crystal & case & method & remark & ε$_∞$,⊥ & ε$_∞$ parallel to c \\
\hline
wurtzite GaN with Sc on 8.33% of the cation sites & stress-free, one quasi-random Ga44Sc4N48 cell & r2SCAN & the same calculation in r2SCAN+rVV10 missed its lab check & 5.48 & 5.64 \\
wurtzite-structure AlN with 16.7% of its cation sites occupied by Y & film orientation (0001), -1% biaxial strain, Al$_{40}$Y$_8$N$_{48}$ simulation cell, one quasi-random structure & LDA & the same calculation in r2SCAN+rVV10 missed its lab check & 5.06 & 5.23 \\
wurtzite AlN with Mg on 8.33% of the cation sites and V on 4.17% of the cation sites & stress-free, one quasi-random Al42Mg4V2N48 cell & r2SCAN & the same calculation in r2SCAN+rVV10 missed its lab check & 4.50 & 4.73 \\
wurtzite Al$_{0.83}$Sc$_{0.17}$N with charge-compensating vacancies on 4.17% of cation sites and 4.17% of N sites & 0 GPa, Al$_{38}$Sc$_8$N$_{46}$ quasirandom supercell, single configuration & r2SCAN & the same calculation in r2SCAN+rVV10 missed its lab check & 4.71 & 4.83 \\
wurtzite AlN with Mg on 8.33% of the cation sites and Sn on 8.33% of the cation sites & stress-free, one quasi-random Al40Mg4Sn4N48 cell & HSE06 & the same calculation in r2SCAN+rVV10 missed its lab check & 4.33 & 4.54 \\
wurtzite-structure Al$_{0.67}$Sc$_{0.33}$N with 16.7% of its cation sites occupied by Y & film orientation (0001), -3% biaxial strain, Al$_{24}$Sc$_{16}$Y$_8$N$_{48}$ simulation cell, one quasi-random structure & PBEsol & the same calculation in r2SCAN+rVV10 missed its lab check & 5.89 & 6.07 \\
wurtzite-structure Al$_{0.67}$Sc$_{0.33}$N with 8.33% of its cation sites occupied by Ga & film orientation (0001), +1% biaxial strain, Al$_{28}$Sc$_{16}$Ga$_4$N$_{48}$ simulation cell, one quasi-random structure & PBEsol & the same calculation in r2SCAN+rVV10 missed its lab check & 5.53 & 5.87 \\
wurtzite-type GaN with calcium substituted on 16.7% and titanium on 16.7% of the cation sites & film orientation (0001), +2% biaxial strain, Ga$_{32}$Ca$_8$Ti$_8$N$_{48}$ simulation cell, one quasi-random structure & r2SCAN & the same calculation in r2SCAN+rVV10 missed its lab check & 6.12 & 6.18 \\